First-principles data

Task: estimate the AM05 result for SrPd2P2 (Fmmm).
Answer: electronic DOS in a window of about ±0.4 eV centered on the Fermi energy 0.376 states/eV per atom

Q: What does r²SCAN give for PtAu (P4/mmm) (remark: doubtful)?
A: The electronic DOS in a window of about ±0.4 eV centered on the Fermi energy is 0.723 states/eV per atom.

Task: estimate the PW91 result for W3In (Fm-3m).
Answer: electronic DOS in a window of about ±0.4 eV centered on the Fermi energy 0.828 states/eV per atom

Task: estimate the PBE result for OsRuSi2 (P4/mmm).
Answer: electronic DOS in a window of about ±0.4 eV centered on the Fermi energy 0.153 states/eV per atom

Q: What does LDA give for Au (Im-3m)?
A: The electronic DOS in a window of about ±0.4 eV centered on the Fermi energy is 0.272 states/eV per atom.

Q: What does r²SCAN give for PbCd (P4/mmm)?
A: The electronic DOS in a window of about ±0.4 eV centered on the Fermi energy is 0.394 states/eV per atom.

Q: What does LDA give for AlB2-type titanium diboride?
A: The electronic DOS in a window of about ±0.4 eV centered on the Fermi energy is 0.131 states/eV per atom.

Task: estimate the PBE result for Ta2MoB6 (R-3m).
Answer: electronic DOS in a window of about ±0.4 eV centered on the Fermi energy 0.393 states/eV per atom

Task: estimate the PBEsol result for elemental barium (Im-3m).
Answer: electronic DOS in a window of about ±0.4 eV centered on the Fermi energy 1.401 states/eV per atom, Hill-averaged shear modulus G_H 6.32 GPa, modulus of elasticity (Hill average) 15.44 GPa, elastic stiffness c11 12.74 GPa, elastic stiffness c12 7.50 GPa and elastic stiffness c44 11.23 GPa
Experimentally, it has a shear modulus of 5 GPa, a Young's modulus of 12.4 GPa (BCC, 298 K), a C11 of 12.6 GPa (single crystal), a C12 of 8 GPa (single crystal) and a C44 of 9.5 GPa (single crystal).

Task: estimate the PBEsol result for AuTa3 (Fm-3m).
Answer: electronic DOS in a window of about ±0.4 eV centered on the Fermi energy 0.852 states/eV per atom, Hill-averaged shear modulus G_H 58.07 GPa, modulus of elasticity (Hill average) 159.9 GPa, highest phonon frequency at q = 0 for the cell used in the calculation 175.3 cm⁻¹, alloy formation energy referenced to the Im-3m phases of tantalum and gold 66.67 meV per atom and ν (Hill average) 0.377

Task: estimate the PBE result for elemental chromium (Im-3m).
Answer: electronic DOS in a window of about ±0.4 eV centered on the Fermi energy 0.778 states/eV per atom

Q: What does MS2 give for rock-salt titanium(III) nitride?
A: The electronic DOS in a window of about ±0.4 eV centered on the Fermi energy is 0.401 states/eV per atom.

Task: estimate the PBE result for ordered Mg0.5Cd0.5Ag (P4/mmm).
Answer: electronic DOS in a window of about ±0.4 eV centered on the Fermi energy 0.273 states/eV per atom

Task: estimate the SCAN result for PbMgSe2 (P4/mmm).
Answer: electronic DOS in a window of about ±0.4 eV centered on the Fermi energy 0.022 states/eV per atom and enthalpy of mixing ΔH_mix from the Fm-3m end members PbSe and MgSe 142.0 meV per atom

Task: estimate the WC result for Rh4Al3Zn (Im-3m).
Answer: electronic DOS in a window of about ±0.4 eV centered on the Fermi energy 0.190 states/eV per atom

Q: What does r²SCAN give for palladium (Fm-3m) (remark: doubtful)?
A: The electronic DOS in a window of about ±0.4 eV centered on the Fermi energy is 1.549 states/eV per atom.

Q: What does LDA give for AlB2-type scandium diboride?
A: The electronic DOS in a window of about ±0.4 eV centered on the Fermi energy is 0.291 states/eV per atom.

Task: estimate the PBEsol result for Ti3InN4 (Pm-3m).
Answer: electronic DOS in a window of about ±0.4 eV centered on the Fermi energy 0.454 states/eV per atom, Hill-averaged shear modulus G_H 151.6 GPa, modulus of elasticity (Hill average) 380.5 GPa, highest phonon frequency at q = 0 for the cell used in the calculation 631.9 cm⁻¹, enthalpy of mixing ΔH_mix from the Fm-3m end members TiN and InN 262.5 meV per atom and ν (Hill average) 0.255

Task: estimate the PBEsol result for aluminium diboride (P6/mmm).
Answer: electronic DOS in a window of about ±0.4 eV centered on the Fermi energy 0.123 states/eV per atom, Hill-averaged shear modulus G_H 125.5 GPa, modulus of elasticity (Hill average) 308.5 GPa, elastic stiffness c11 567.0 GPa, elastic stiffness c12 98.07 GPa and elastic stiffness c13 5.25 GPa
In experiments on it, the Young's modulus is 500 GPa (platelet).

Q: What does PBEsol give for Ga2SbN (P-4m2)?
A: The electronic DOS in a window of about ±0.4 eV centered on the Fermi energy is 0.419 states/eV per atom and the highest phonon frequency at q = 0 for the cell used in the calculation is 461.1 cm⁻¹.

Task: estimate the r²SCAN result for IrPt (P4/mmm).
Answer: electronic DOS in a window of about ±0.4 eV centered on the Fermi energy 1.229 states/eV per atom

Task: estimate the PBE result for Al2RuCo (P4/mmm) (1 + 1 superlattice) (remark: doubtful).
Answer: electronic DOS in a window of about ±0.4 eV centered on the Fermi energy 0.593 states/eV per atom

Task: estimate the PBEsol result for InNb (Pm-3m).
Answer: electronic DOS in a window of about ±0.4 eV centered on the Fermi energy 1.058 states/eV per atom, highest phonon frequency at q = 0 for the cell used in the calculation 207.6 cm⁻¹ and alloy formation energy referenced to the Im-3m phases of niobium and indium 249.0 meV per atom

Task: estimate the rSCAN result for ScAu (Pm-3m).
Answer: electronic DOS in a window of about ±0.4 eV centered on the Fermi energy 0.728 states/eV per atom

Task: estimate the r²SCAN result for AlTi2B6 (R-3m).
Answer: electronic DOS in a window of about ±0.4 eV centered on the Fermi energy 0.170 states/eV per atom and enthalpy of mixing ΔH_mix from the P6/mmm end members TiB2 and AlB2 23.79 meV per atom

Q: What does PBEsol give for OsZnO4 (P2/c)?
A: The electronic DOS in a window of about ±0.4 eV centered on the Fermi energy is 0.596 states/eV per atom, the Hill-averaged shear modulus G_H is 60.62 GPa, the modulus of elasticity (Hill average) is 160.9 GPa, the ν (Hill average) is 0.327, the longitudinal sound velocity v_l (polycrystalline) is 5.375 km s⁻¹ and the aggregate shear-wave velocity V_S is 2.723 km s⁻¹.

Task: estimate the PBE result for MoTi2B6 (R-3m).
Answer: electronic DOS in a window of about ±0.4 eV centered on the Fermi energy 0.300 states/eV per atom, Hill-averaged shear modulus G_H 234.4 GPa, modulus of elasticity (Hill average) 547.3 GPa, highest phonon frequency at q = 0 for the cell used in the calculation 874.0 cm⁻¹, enthalpy of mixing ΔH_mix from the P6/mmm end members MoB2 and TiB2 -36.02 meV per atom and ν (Hill average) 0.167

Task: estimate the r2SCAN+rVV10 result for SrCa (P4/mmm) (remark: doubtful: the average over energy may be far from the value at the Fermi level itself, and can even change the other way).
Answer: electronic DOS in a window of about ±0.4 eV centered on the Fermi energy 1.115 states/eV per atom

Task: estimate the LDA result for elemental ruthenium (Fm-3m).
Answer: electronic DOS in a window of about ±0.4 eV centered on the Fermi energy 1.036 states/eV per atom

Q: What does PBEsol give for ordered Zn0.75Cd0.25O (Pm-3m) (remark: doubtful)?
A: The electronic DOS in a window of about ±0.4 eV centered on the Fermi energy is 0.032 states/eV per atom.

Q: What does PW91 give for CuPt (P4/mmm) (remark: doubtful)?
A: The electronic DOS in a window of about ±0.4 eV centered on the Fermi energy is 0.826 states/eV per atom.

Q: What does PBE give for MoNb (Pm-3m) (1 + 1 superlattice)?
A: The electronic DOS in a window of about ±0.4 eV centered on the Fermi energy is 0.681 states/eV per atom, the Hill-averaged shear modulus G_H is 79.11 GPa, the modulus of elasticity (Hill average) is 211.6 GPa, the polarization-averaged intraband plasma energy is 8.217 eV, the orientation-averaged ρλ product is 6.420 10⁻¹⁶ Ω m² and the ν (Hill average) is 0.337.